Relaxed structures from a DFT study of interstitial H in amorphous In-Ga-Mg oxide (In:Ga:Mg = 1:1:1)

They can include metastable forms and reference structures, such as a clean host or a free molecule. Learned potentials proposed many of the starting structures, and made any amorphous part.

A periodic cell (Ga22HIn22Mg22O88, charge +1), relaxed in r2SCAN:
155
Lattice="12.4633 0 0 0 12.4633 0 0 0 12.4633" pbc="T T T"
Ga 2.847 4.187 0.02
O 10.699 9.838 0.113
Mg 9.197 3.809 0.175
O 6.34 11.207 0.235
In 4.23 11.404 0.17
O 8.454 0.791 0.612
Ga 11.723 0.875 0.826
O 0.57 11.709 0.816
O 4.481 9.432 0.918
Mg 6.63 9.393 0.925
Mg 8.47 7.17 1.036
O 10.753 2.584 1.08
O 0.217 5.364 1.057
O 0.391 8.149 1.255
O 0.768 1.803 1.376
O 5.734 1.419 1.693
Mg 1.98 6.213 1.687
O 2.584 4.258 1.824
O 6.013 4.703 1.797
O 3.321 12.151 1.853
Mg 9.899 9.771 2.022
In 7.121 12.174 2.009
Ga 9.369 1.605 2.074
O 3.744 7.209 2.116
O 6.869 7.808 2.098
In 0.564 10.053 2.074
O 10.634 0.163 2.249
Ga 1.654 0.416 2.168
O 8.599 3.384 2.176
In 0.065 3.608 2.178
O 9.912 7.753 2.231
Mg 11.75 6.738 2.263
O 7.981 10.245 2.337
Ga 3.943 9.018 2.628
In 5.534 6.372 2.827
In 6.65 2.973 2.92
O 11.131 4.944 3.139
O 2.273 9.457 3.26
O 11.326 10.084 3.33
O 8.121 1.044 3.401
In 4.288 0.738 3.466
O 1.086 6.566 3.481
O 0.802 11.853 3.538
O 2.392 1.586 3.574
Mg 2.881 3.657 3.646
O 5.886 12.032 3.834
In 7.114 9.003 3.889
Ga 11.37 12 3.851
O 4.821 2.757 3.969
In 9.418 4.172 3.982
Ga 9.632 7.308 4.034
O 5.048 9.337 4.049
O 8.428 5.989 4.079
O 0.866 3.663 4.215
Ga 1.816 7.942 4.4
O 11.534 1.259 4.728
O 6.03 6.939 4.742
O 11.296 7.294 4.714
O 7.587 3.537 4.9
Mg 1.83 10.896 4.887
In 12.29 5.391 4.963
O 8.924 8.793 4.995
Mg 7.282 0.32 5.099
In 1.01 1.781 5.184
Mg 11.452 9.197 5.249
O 3.388 4.601 5.39
Mg 7.022 5.43 5.409
Mg 5.172 10.811 5.385
O 3.473 11.816 5.373
O 0.959 9.246 5.466
O 10.477 11.349 5.473
O 3.1 7.511 5.565
O 7.239 10.806 5.669
O 10.49 4.4 5.843
In 4.506 3.033 6.048
Mg 4.917 7.961 5.955
Ga 8.984 10.42 5.978
Mg 10.402 0.816 6.223
O 5.778 1.309 6.393
O 8.504 0.907 6.627
O 2.655 1.991 6.583
O 1.003 12.209 6.682
O 0.719 5.791 6.833
Ga 2.823 0.153 6.92
In 7.461 2.708 6.903
In 2.925 5.88 6.925
O 6.035 4.355 6.989
O 8.061 6.079 7.013
O 5.167 9.601 6.998
H 8.382 6.991 7.068
Ga 9.631 4.97 7.322
O 11.512 8.926 7.278
In 1.095 8.801 7.52
O 5.084 6.936 7.799
O 9.005 10.407 7.838
Mg 6.802 10.156 7.938
O 10.945 0.929 8.073
Ga 5.665 0.673 8.184
O 8.885 3.568 8.245
O 2.481 7.456 8.262
Ga 0.002 12.376 8.342
O 3.981 12.387 8.33
Ga 12.307 5.413 8.398
Ga 6.489 5.923 8.361
O 10.539 6.003 8.493
Mg 8.845 0.021 8.551
Mg 4.243 8.766 8.614
Ga 10.591 9.691 8.63
O 2.317 10.09 8.581
O 12.237 3.568 8.706
O 6.884 11.945 8.739
O 6.205 2.259 8.934
O 3.011 4.711 8.873
Mg 10.529 2.611 9.253
O 11.708 11.005 9.337
O 1.296 0.707 9.409
In 1.532 2.872 9.472
O 7.715 7.008 9.459
In 4.688 3.643 9.561
O 6.392 4.776 9.832
O 6.098 9.496 9.793
O 3.377 2.122 9.933
Mg 7.763 3.097 9.903
Ga 3.144 0.296 9.979
O 8.974 1.498 9.992
O 0.467 6.122 9.973
O 10.017 8.654 10.027
In 2.495 6.468 10.114
In 9.541 6.363 10.418
Ga 2.186 9.737 10.373
O 3.406 8.376 10.647
Mg 6.587 11.329 10.646
Ga 6.76 8.026 10.663
O 8.646 11.313 10.765
O 10.29 4.163 10.884
O 4.999 0.297 11.062
O 0.574 9.401 11.144
O 2.761 11.341 11.129
Ga 9.305 9.707 11.341
O 1.396 3.681 11.425
Mg 12.168 11.189 11.383
Ga 9.293 0.463 11.474
O 11.121 0.374 11.639
In 12.13 4.966 11.574
O 7.356 3.144 11.838
O 4.564 3.714 11.823
O 5.714 7.029 11.799
O 10.958 6.832 11.903
In 6.375 5.064 12.125
Ga 11.906 8.354 12.122
O 7.959 8.65 12.061
In 5.737 1.903 12.164
O 2.826 6.069 12.154
O 8.413 5.681 12.276
Mg 4.012 7.678 12.443

A periodic cell (Ga22HIn22Mg22O88, charge +1), relaxed in HSE06:
155
Lattice="12.4633 0 0 0 12.4633 0 0 0 12.4633" pbc="T T T"
Ga 2.853 4.202 0.025
O 10.711 9.844 0.086
Mg 9.195 3.825 0.169
O 6.326 11.228 0.23
In 4.226 11.401 0.161
O 8.488 0.822 0.601
Ga 11.727 0.888 0.837
O 0.576 11.713 0.833
O 4.497 9.446 0.935
Mg 6.638 9.418 0.905
Mg 8.448 7.191 1.043
O 10.757 2.607 1.075
O 0.217 5.378 1.081
O 0.373 8.181 1.284
O 0.755 1.819 1.406
O 5.747 1.469 1.669
Mg 1.999 6.201 1.71
O 2.619 4.272 1.826
O 6.062 4.739 1.765
O 3.331 12.219 1.804
In 7.129 12.235 1.948
Mg 9.941 9.768 1.987
Ga 9.376 1.633 2.074
O 3.77 7.211 2.1
In 0.595 10.07 2.095
Ga 1.659 0.434 2.171
O 8.613 3.407 2.188
In 0.024 3.622 2.177
O 9.896 7.76 2.225
O 6.898 7.898 2.173
O 8.048 10.338 2.245
O 10.658 0.222 2.284
Mg 11.758 6.765 2.312
Ga 3.984 8.996 2.644
In 5.582 6.396 2.813
In 6.654 3.016 2.897
O 11.111 4.96 3.15
O 2.314 9.454 3.265
O 11.337 10.108 3.313
In 4.315 0.772 3.406
O 8.097 1.066 3.367
O 1.104 6.574 3.502
O 0.826 11.849 3.536
O 2.417 1.587 3.58
Mg 2.866 3.673 3.645
In 7.178 9.285 3.829
O 5.864 12.006 3.767
Ga 11.395 12.008 3.861
O 4.839 2.77 3.959
In 9.39 4.227 3.99
Ga 9.585 7.329 4.022
O 8.373 6.02 4.124
O 5.104 9.262 4.085
O 0.837 3.669 4.185
Ga 1.835 7.953 4.407
O 11.272 7.3 4.662
O 11.587 1.235 4.782
O 5.757 6.616 4.784
O 7.598 3.508 4.901
Mg 1.826 10.898 4.902
Mg 7.269 0.344 5.049
In 12.271 5.399 4.961
O 8.913 8.824 4.971
In 1.038 1.819 5.177
Mg 11.446 9.193 5.232
O 3.284 4.527 5.44
Mg 6.964 5.348 5.434
O 0.941 9.251 5.443
Mg 5.17 10.786 5.402
O 3.478 11.762 5.401
O 7.278 10.835 5.519
O 10.485 11.345 5.469
O 3.06 7.562 5.647
O 10.464 4.434 5.838
Mg 4.937 7.915 5.918
In 4.492 3.012 6.031
Ga 8.989 10.439 5.981
Mg 10.413 0.797 6.234
O 5.778 1.285 6.383
O 8.504 0.89 6.607
O 2.657 1.941 6.558
O 1.012 12.148 6.733
O 0.688 5.761 6.828
Ga 2.819 0.116 6.923
In 7.452 2.68 6.896
In 2.897 5.864 6.922
O 5.999 4.274 7.006
O 8.014 6.047 7.028
H 8.319 6.962 7.011
O 5.253 9.557 6.995
Ga 9.606 4.964 7.327
O 11.529 8.93 7.272
In 1.115 8.794 7.485
O 5.077 6.922 7.82
O 8.989 10.393 7.826
Mg 6.813 10.106 8.04
O 10.939 0.909 8.081
Ga 5.664 0.654 8.173
O 8.872 3.546 8.231
O 2.437 7.418 8.269
O 3.978 12.389 8.337
Ga 12.296 5.382 8.402
Ga 6.481 5.934 8.39
Ga 0.004 12.366 8.36
Mg 8.84 0.028 8.542
O 10.527 5.972 8.505
Mg 4.209 8.72 8.566
Ga 10.596 9.684 8.62
O 2.358 10.032 8.568
O 12.241 3.539 8.712
O 6.885 11.933 8.736
O 6.193 2.23 8.944
O 3.013 4.708 8.884
Mg 10.524 2.603 9.237
O 11.697 10.996 9.346
O 1.284 0.7 9.445
In 1.51 2.861 9.531
In 4.681 3.632 9.529
O 7.709 6.993 9.493
O 6.378 4.76 9.825
O 6.124 9.503 9.848
O 3.363 2.126 9.93
Mg 7.749 3.077 9.893
Ga 3.145 0.3 9.982
O 8.983 1.497 9.988
O 0.476 6.071 9.972
O 9.981 8.661 10.002
In 2.49 6.45 10.114
In 9.553 6.361 10.428
Ga 2.208 9.716 10.364
O 3.413 8.347 10.641
Ga 6.772 8.024 10.693
Mg 6.591 11.351 10.66
O 8.646 11.322 10.783
O 10.303 4.188 10.902
O 4.991 0.316 11.077
O 2.791 11.32 11.109
O 0.6 9.406 11.153
Ga 9.309 9.711 11.331
Mg 12.174 11.185 11.393
Ga 9.314 0.468 11.467
O 1.386 3.68 11.46
In 12.134 4.984 11.598
O 11.134 0.372 11.657
O 7.348 3.146 11.825
O 4.558 3.729 11.804
O 5.74 7.036 11.845
O 10.989 6.854 11.869
In 5.703 1.938 12.144
In 6.388 5.064 12.108
Ga 11.927 8.369 12.136
O 7.971 8.661 12.075
O 2.818 6.075 12.151
O 8.419 5.701 12.279
Mg 4.018 7.673 12.45

A periodic cell (Ga22HIn22Mg22O88, charge +1), relaxed in r2SCAN:
155
Lattice="12.4633 0 0 0 12.4633 0 0 0 12.4633" pbc="T T T"
Mg 9.213 3.837 0.21
O 10.742 9.865 0.189
O 6.332 11.219 0.235
In 4.23 11.465 0.17
O 8.467 0.799 0.643
Ga 11.714 0.851 0.88
O 4.454 9.479 0.9
O 0.573 11.718 0.872
Mg 6.609 9.429 0.978
O 10.71 2.579 1.124
O 0.271 5.292 1.086
Mg 8.445 7.238 1.096
O 0.42 8.141 1.261
O 0.739 1.817 1.413
O 5.742 1.43 1.649
Mg 1.98 6.226 1.698
O 2.835 4.386 1.802
O 3.298 12.121 1.883
O 6.223 4.81 1.988
H 7.18 4.994 2.047
In 7.105 12.188 1.997
Ga 9.353 1.607 2.111
O 3.703 7.285 2.114
Mg 9.899 9.79 2.086
In 0.547 10.04 2.1
Ga 1.635 0.417 2.191
O 8.553 3.397 2.247
In 12.38 3.58 2.209
Mg 11.718 6.718 2.173
O 6.827 7.836 2.151
O 10.612 0.159 2.296
O 9.919 7.777 2.256
O 7.976 10.276 2.355
Ga 3.908 9.118 2.614
In 5.412 6.512 2.944
In 6.669 2.798 3.065
O 11.05 4.984 3.125
O 2.247 9.482 3.291
O 8.098 1.06 3.446
O 11.343 10.086 3.381
In 4.243 0.664 3.51
O 1.049 6.578 3.486
O 2.381 1.601 3.572
Mg 2.84 3.65 3.575
O 0.788 11.888 3.593
O 5.904 12.036 3.842
O 4.789 2.691 3.934
In 7.109 9.067 3.937
Ga 11.361 12 3.898
O 8.384 6.005 4.008
O 5.039 9.389 4.015
In 9.383 4.185 4.063
Ga 9.624 7.307 4.054
O 0.807 3.667 4.167
Ga 1.839 7.926 4.403
O 11.501 1.287 4.742
O 6.029 7 4.821
O 11.253 7.283 4.801
O 8.96 8.848 4.941
Mg 1.783 10.896 4.944
O 7.511 3.577 4.979
In 12.246 5.407 4.952
Mg 7.276 0.29 5.168
In 0.981 1.789 5.16
O 3.299 4.528 5.318
Mg 11.466 9.169 5.291
Mg 7.059 5.508 5.428
Mg 5.153 10.811 5.418
O 3.454 11.82 5.373
O 3.18 7.422 5.48
O 0.985 9.197 5.499
O 10.462 11.38 5.504
O 7.245 10.772 5.707
O 10.456 4.452 5.876
In 4.383 2.903 5.983
Ga 9.005 10.4 6.021
Mg 4.928 7.93 6.11
Mg 10.383 0.842 6.248
O 5.767 1.211 6.373
O 2.563 1.937 6.595
O 8.492 0.926 6.662
O 1.003 12.106 6.708
O 0.679 5.779 6.826
In 2.832 5.818 6.839
Ga 2.799 0.105 6.964
In 7.409 2.735 6.97
O 5.149 9.637 7.033
O 5.67 4.067 7.128
O 7.928 5.882 7.078
Ga 9.527 5.043 7.348
O 11.536 8.965 7.324
In 1.109 8.819 7.562
O 9.038 10.411 7.881
O 5.233 7.039 7.955
Mg 6.822 10.145 7.955
O 10.998 0.937 8.067
Ga 5.706 0.644 8.171
O 8.958 3.506 8.247
O 2.553 7.468 8.175
O 4.011 12.379 8.336
Ga 12.279 5.412 8.405
Ga 0.05 12.391 8.369
O 10.529 5.993 8.539
Ga 6.743 6.177 8.455
Mg 8.854 0.041 8.568
O 2.323 10.124 8.591
Mg 4.293 8.798 8.682
Ga 10.626 9.723 8.689
O 12.289 3.583 8.766
O 3.006 4.756 8.801
O 6.915 11.923 8.759
O 6.343 2.176 8.978
Mg 10.582 2.601 9.2
In 4.843 3.727 9.157
O 1.384 0.777 9.369
In 1.651 2.945 9.434
O 11.75 11.044 9.389
O 6.526 4.813 9.748
O 7.855 7.128 9.652
O 3.538 2.226 9.804
O 6.113 9.542 9.834
Mg 7.862 3.082 9.907
Ga 3.224 0.395 9.98
O 9.058 1.492 10.021
O 0.491 6.163 9.954
In 2.531 6.506 10.047
O 10.159 8.701 10.143
Ga 2.214 9.811 10.384
In 9.652 6.377 10.491
O 3.424 8.428 10.616
Mg 6.61 11.366 10.668
Ga 6.795 8.131 10.756
O 8.666 11.323 10.814
O 10.331 4.228 10.96
O 5 0.352 11.081
O 2.764 11.428 11.127
O 0.63 9.447 11.196
O 1.506 3.701 11.413
Ga 9.352 9.743 11.416
Mg 12.207 11.215 11.418
Ga 9.322 0.473 11.508
In 12.234 4.963 11.568
O 11.144 0.376 11.688
O 7.413 3.187 11.835
O 4.664 3.833 11.808
O 5.726 7.088 11.828
In 6.424 5.124 11.907
O 11.037 6.824 11.997
In 5.734 2.003 12.122
O 2.811 6.146 12.105
Ga 11.937 8.389 12.124
O 7.988 8.714 12.15
O 8.403 5.703 12.402
Mg 3.993 7.731 12.423
Ga 2.947 4.275 12.451

A periodic cell (Ga22HIn22Mg22O88, charge +1), relaxed in HSE06:
155
Lattice="12.4633 0 0 0 12.4633 0 0 0 12.4633" pbc="T T T"
Ga 2.935 4.282 0.012
O 10.752 9.882 0.144
Mg 9.207 3.856 0.184
O 6.314 11.238 0.212
In 4.219 11.454 0.172
O 8.506 0.844 0.621
Ga 11.722 0.883 0.883
Mg 6.627 9.456 0.939
O 0.584 11.74 0.883
O 4.49 9.492 0.959
O 10.711 2.62 1.108
O 0.254 5.349 1.119
Mg 8.446 7.264 1.08
O 0.399 8.195 1.319
O 0.726 1.851 1.445
O 5.759 1.477 1.627
Mg 2.005 6.218 1.739
O 2.8 4.373 1.819
O 3.31 12.209 1.843
O 6.27 4.811 1.893
H 7.235 4.916 1.904
In 7.11 12.264 1.905
Mg 9.954 9.792 2.029
Ga 9.361 1.649 2.104
O 3.779 7.252 2.114
In 0.607 10.083 2.134
Ga 1.642 0.458 2.195
In 12.355 3.624 2.202
O 6.892 7.952 2.227
O 8.061 10.395 2.232
O 10.642 0.244 2.329
O 8.558 3.427 2.257
Mg 11.736 6.779 2.295
O 9.894 7.793 2.255
Ga 3.981 9.045 2.667
In 5.554 6.514 2.915
In 6.669 2.827 3.047
O 11.026 5.006 3.143
O 2.319 9.475 3.301
O 11.353 10.125 3.347
O 8.064 1.078 3.401
In 4.256 0.652 3.508
O 1.077 6.589 3.521
O 2.397 1.605 3.599
Mg 2.818 3.667 3.59
O 0.821 11.876 3.577
O 5.891 11.946 3.749
In 7.183 9.426 3.844
O 4.806 2.672 3.937
Ga 11.391 12.016 3.899
Ga 9.537 7.345 4.047
O 0.765 3.689 4.148
In 9.341 4.267 4.067
O 8.284 6.052 4.082
O 5.118 9.23 4.121
Ga 1.84 7.955 4.42
O 11.22 7.306 4.699
O 11.57 1.255 4.806
O 5.598 6.475 4.881
O 8.936 8.906 4.912
O 7.54 3.52 4.977
In 12.215 5.426 4.965
Mg 1.772 10.923 4.977
Mg 7.264 0.315 5.112
In 1.006 1.867 5.17
Mg 11.441 9.181 5.259
O 3.156 4.435 5.399
O 3.478 11.787 5.378
Mg 6.954 5.375 5.503
O 0.94 9.233 5.459
Mg 5.154 10.765 5.457
O 10.478 11.367 5.494
O 3.071 7.532 5.643
O 7.276 10.828 5.604
O 10.423 4.5 5.868
In 4.37 2.888 5.967
Mg 4.946 7.878 6.024
Ga 9.009 10.432 6.034
Mg 10.406 0.805 6.26
O 5.769 1.176 6.34
O 8.504 0.893 6.642
O 2.573 1.888 6.582
O 0.643 5.774 6.829
O 1.037 12.026 6.763
In 2.806 5.814 6.855
Ga 2.809 0.076 6.965
In 7.423 2.686 6.96
O 5.229 9.576 7.031
O 5.685 4.011 7.093
O 7.895 5.881 7.088
O 11.556 8.959 7.308
Ga 9.497 5.056 7.35
In 1.139 8.8 7.504
O 5.208 7.015 7.95
O 9.034 10.404 7.875
Mg 6.828 10.088 8.048
Ga 5.714 0.617 8.138
O 11.014 0.908 8.069
O 8.948 3.495 8.224
O 2.489 7.417 8.228
O 4.018 12.38 8.336
Ga 12.27 5.384 8.416
Ga 0.071 12.373 8.389
O 10.521 5.971 8.544
Ga 6.718 6.176 8.465
Mg 8.848 0.028 8.567
Mg 4.241 8.732 8.624
O 2.372 10.047 8.578
Ga 10.648 9.714 8.668
O 12.297 3.552 8.755
O 3.005 4.742 8.818
O 6.914 11.903 8.752
O 6.342 2.154 8.938
In 4.83 3.705 9.108
Mg 10.582 2.582 9.15
O 1.39 0.773 9.399
O 11.755 11.029 9.398
In 1.637 2.943 9.496
O 6.478 4.797 9.735
O 7.832 7.086 9.683
O 3.533 2.231 9.808
Mg 7.847 3.065 9.884
O 6.141 9.541 9.879
Ga 3.238 0.394 9.984
O 9.072 1.496 10
O 0.491 6.106 9.968
In 2.518 6.478 10.079
O 10.1 8.707 10.091
Ga 2.236 9.777 10.376
In 9.664 6.39 10.483
O 3.437 8.394 10.632
Mg 6.609 11.382 10.67
Ga 6.802 8.12 10.779
O 8.667 11.344 10.82
O 10.337 4.277 10.977
O 4.987 0.373 11.099
O 2.804 11.395 11.105
O 0.656 9.447 11.215
Ga 9.356 9.752 11.383
Mg 12.212 11.208 11.435
Ga 9.348 0.488 11.49
O 1.483 3.711 11.452
In 12.22 4.997 11.611
O 11.162 0.382 11.699
O 7.396 3.187 11.803
O 4.646 3.849 11.838
In 6.419 5.121 11.886
O 5.757 7.097 11.889
O 11.046 6.871 11.959
In 5.693 2.039 12.109
O 2.807 6.148 12.13
O 8.004 8.728 12.146
Ga 11.964 8.407 12.165
O 8.386 5.711 12.414
Mg 4.009 7.723 12.451

A periodic cell (Ga22HIn22Mg22O88, charge -1), relaxed in r2SCAN:
155
Lattice="12.4633 0 0 0 12.4633 0 0 0 12.4633" pbc="T T T"
Ga 2.894 4.222 0.01
Mg 3.989 7.703 0.002
O 10.746 9.847 0.134
In 4.179 11.404 0.144
Mg 9.188 3.837 0.187
O 6.283 11.233 0.185
O 8.504 0.86 0.603
Ga 11.715 0.875 0.869
Mg 6.626 9.45 0.915
O 0.599 11.721 0.86
O 4.482 9.463 0.96
O 10.738 2.601 1.077
O 0.198 5.35 1.08
Mg 8.383 7.186 1.067
O 0.399 8.123 1.31
O 0.746 1.82 1.415
O 5.709 1.474 1.593
O 6.063 4.754 1.743
Mg 1.965 6.213 1.699
O 2.619 4.281 1.809
O 3.295 12.191 1.821
In 7.103 12.28 1.877
Mg 9.919 9.727 1.998
Ga 9.363 1.644 2.111
O 3.753 7.213 2.105
In 0.611 10.044 2.091
Ga 1.626 0.426 2.211
O 8.596 3.416 2.207
In 12.41 3.61 2.185
O 9.872 7.721 2.186
O 6.868 7.954 2.207
O 8.05 10.393 2.156
O 10.637 0.225 2.308
Mg 11.704 6.746 2.309
Ga 3.996 8.983 2.677
In 5.594 6.402 2.834
In 6.609 3.012 2.872
O 11.034 4.957 3.139
O 2.321 9.455 3.283
O 11.35 10.069 3.257
In 4.287 0.684 3.443
O 8.044 1.089 3.366
O 1.077 6.532 3.509
O 2.378 1.57 3.616
Mg 2.785 3.634 3.61
O 0.783 11.849 3.57
O 5.887 11.915 3.701
In 7.184 9.477 3.822
O 4.783 2.708 3.896
Ga 11.313 11.927 3.893
In 9.32 4.233 4.046
Ga 9.507 7.317 3.998
O 8.253 6.028 4.06
O 5.106 9.22 4.138
O 0.737 3.62 4.193
Ga 1.783 7.943 4.389
O 11.211 7.291 4.631
O 5.524 6.45 4.829
O 8.975 8.922 4.751
O 11.483 1.135 4.853
O 7.488 3.533 4.93
Mg 1.769 10.898 4.947
In 12.207 5.401 4.97
Mg 7.321 0.32 5.08
In 0.936 1.75 5.193
Mg 11.327 9.215 5.218
O 3.473 11.792 5.329
O 3.152 4.446 5.396
O 0.859 9.233 5.394
Mg 5.16 10.796 5.431
O 10.381 11.175 5.423
Mg 6.92 5.391 5.466
O 7.265 10.853 5.581
O 2.993 7.589 5.671
In 4.374 2.878 5.948
O 10.407 4.519 5.862
Mg 4.909 7.916 5.92
Mg 10.387 0.513 6.344
O 5.758 1.161 6.305
Ga 8.875 10.172 6.274
O 2.568 1.9 6.592
O 8.496 0.933 6.654
O 1.047 12.067 6.711
O 0.653 5.873 6.821
Ga 2.838 0.08 6.92
In 7.438 2.717 6.928
In 2.873 5.82 6.864
O 5.076 9.584 6.994
O 5.672 4.007 7.107
O 7.859 5.839 7.068
H 8.101 8.959 7.185
Ga 9.485 5.069 7.343
O 11.545 8.909 7.314
In 1.127 8.692 7.42
O 5.165 6.983 7.881
O 9.499 10.902 7.902
Mg 6.68 9.961 8.009
Ga 5.731 0.591 8.098
O 11.132 1 8.062
O 8.95 3.517 8.235
O 2.5 7.38 8.253
O 4.03 12.341 8.302
Ga 12.269 5.444 8.399
Ga 6.685 6.167 8.446
Ga 0.125 12.411 8.388
O 10.505 5.998 8.534
O 2.344 9.989 8.523
Mg 8.762 0.099 8.584
Mg 4.15 8.698 8.577
O 12.315 3.614 8.725
Ga 10.781 9.824 8.686
O 6.888 11.811 8.696
O 3.014 4.724 8.821
O 6.381 2.113 8.935
In 4.862 3.696 9.144
Mg 10.603 2.624 9.152
O 1.437 0.803 9.386
In 1.67 2.957 9.419
O 12.01 11.015 9.438
O 7.804 7.135 9.611
O 3.566 2.206 9.766
O 6.491 4.814 9.77
Ga 3.25 0.371 9.949
Mg 7.863 3.102 9.895
O 6.054 9.505 9.881
O 9.077 1.507 9.999
O 0.475 6.142 9.971
O 10.131 8.761 10.048
In 2.514 6.444 10.109
Ga 2.186 9.743 10.323
In 9.598 6.385 10.461
O 3.406 8.373 10.641
Mg 6.578 11.338 10.639
Ga 6.76 8.085 10.767
O 8.621 11.343 10.849
O 10.311 4.192 10.918
O 4.966 0.314 11.039
O 2.758 11.367 11.061
O 0.684 9.403 11.287
O 1.46 3.69 11.402
Ga 9.348 9.744 11.359
Ga 9.347 0.481 11.483
Mg 12.279 11.197 11.456
In 12.176 4.957 11.569
O 11.164 0.343 11.683
O 7.371 3.151 11.808
O 4.578 3.793 11.771
O 11.017 6.836 11.91
O 5.735 7.073 11.898
In 5.662 1.992 12.051
In 6.375 5.07 12.058
O 7.992 8.698 12.111
O 2.802 6.103 12.159
Ga 11.939 8.359 12.156
O 8.411 5.707 12.291

A periodic cell (Ga22HIn22Mg22O88, charge -1), relaxed in HSE06:
155
Lattice="12.4633 0 0 0 12.4633 0 0 0 12.4633" pbc="T T T"
Ga 2.901 4.237 0.02
O 10.731 9.85 0.136
Mg 9.184 3.841 0.194
O 6.276 11.235 0.197
In 4.188 11.412 0.151
O 8.513 0.851 0.606
Ga 11.705 0.878 0.882
O 4.468 9.462 0.949
Mg 6.624 9.454 0.919
O 0.597 11.717 0.869
O 10.73 2.604 1.087
O 0.193 5.35 1.078
Mg 8.375 7.191 1.077
O 0.38 8.141 1.305
O 0.729 1.82 1.434
O 5.732 1.483 1.588
Mg 1.963 6.21 1.707
O 2.624 4.298 1.814
O 6.082 4.763 1.757
O 3.3 12.225 1.802
In 7.104 12.281 1.88
Mg 9.916 9.723 2.002
Ga 9.354 1.641 2.111
O 3.759 7.208 2.096
In 0.604 10.045 2.097
Ga 1.623 0.425 2.207
O 8.593 3.409 2.218
In 12.391 3.617 2.176
O 9.869 7.721 2.193
O 6.86 7.955 2.204
O 8.046 10.394 2.164
O 10.644 0.247 2.333
Mg 11.705 6.751 2.294
Ga 3.989 8.977 2.663
In 5.591 6.407 2.831
In 6.607 3.013 2.871
O 11.025 4.968 3.135
O 2.314 9.438 3.271
O 11.349 10.07 3.256
In 4.283 0.683 3.435
O 8.037 1.086 3.362
O 1.056 6.546 3.506
O 2.376 1.565 3.611
Mg 2.773 3.63 3.601
O 0.79 11.836 3.562
O 5.876 11.921 3.685
In 7.178 9.47 3.815
O 4.784 2.694 3.885
Ga 11.321 11.924 3.9
In 9.307 4.252 4.033
Ga 9.513 7.333 4.006
O 8.268 6.041 4.064
O 5.107 9.22 4.114
O 0.716 3.623 4.173
Ga 1.785 7.941 4.392
O 11.204 7.303 4.661
O 5.551 6.459 4.817
O 8.934 8.908 4.771
O 11.517 1.094 4.901
O 7.488 3.544 4.925
In 12.181 5.404 4.954
Mg 1.77 10.903 4.951
Mg 7.311 0.317 5.071
In 0.94 1.774 5.175
Mg 11.345 9.221 5.239
O 3.478 11.785 5.316
O 3.147 4.43 5.385
O 0.884 9.231 5.413
Mg 5.156 10.78 5.413
O 10.376 11.155 5.406
Mg 6.939 5.407 5.459
O 3.007 7.536 5.638
O 7.253 10.853 5.562
O 10.386 4.526 5.845
In 4.373 2.874 5.924
Mg 4.904 7.89 5.929
O 5.759 1.162 6.291
Ga 8.859 10.191 6.271
Mg 10.389 0.464 6.372
O 2.569 1.886 6.549
O 8.494 0.932 6.65
O 1.083 12.017 6.749
O 0.624 5.782 6.81
In 2.8 5.796 6.839
Ga 2.853 0.079 6.902
In 7.438 2.714 6.91
O 5.058 9.575 6.98
O 5.661 3.979 7.093
O 7.854 5.832 7.079
H 8.101 8.997 7.224
Ga 9.481 5.063 7.339
O 11.561 8.941 7.33
In 1.128 8.76 7.45
O 5.193 7.009 7.906
O 9.529 10.955 7.871
O 11.18 1.012 8.043
Mg 6.64 9.946 8.021
Ga 5.739 0.59 8.077
O 8.947 3.505 8.22
O 2.46 7.37 8.219
O 4.033 12.369 8.294
Ga 12.26 5.413 8.407
Ga 0.161 12.425 8.397
O 10.501 5.967 8.545
Ga 6.696 6.172 8.462
Mg 8.721 0.1 8.58
Mg 4.125 8.675 8.559
O 2.376 9.976 8.556
Ga 10.781 9.867 8.688
O 6.87 11.797 8.692
O 12.321 3.595 8.771
O 3.016 4.729 8.812
O 6.395 2.107 8.907
Mg 10.605 2.598 9.114
In 4.867 3.694 9.104
O 1.459 0.818 9.411
O 12.025 11.037 9.441
In 1.676 2.962 9.465
O 7.821 7.109 9.643
O 3.58 2.226 9.764
O 6.474 4.803 9.763
Mg 7.858 3.088 9.882
O 6.07 9.5 9.9
Ga 3.273 0.385 9.95
O 9.089 1.501 9.99
O 0.49 6.115 9.962
O 10.122 8.807 10.035
In 2.516 6.441 10.086
Ga 2.207 9.745 10.353
In 9.6 6.347 10.479
O 3.401 8.348 10.629
Mg 6.575 11.335 10.645
Ga 6.771 8.078 10.776
O 8.609 11.352 10.858
O 10.315 4.224 10.951
O 4.974 0.334 11.055
O 2.797 11.367 11.062
O 0.687 9.42 11.289
O 1.462 3.692 11.428
Ga 9.337 9.753 11.36
Ga 9.348 0.483 11.481
Mg 12.28 11.208 11.457
In 12.188 4.969 11.569
O 11.158 0.341 11.702
O 7.37 3.149 11.794
O 4.586 3.793 11.813
O 11.032 6.854 11.877
O 5.74 7.057 11.891
In 5.66 2.006 12.062
In 6.379 5.063 12.064
O 2.795 6.106 12.141
O 7.99 8.704 12.118
Ga 11.932 8.382 12.153
O 8.405 5.708 12.312
Mg 3.996 7.688 12.455
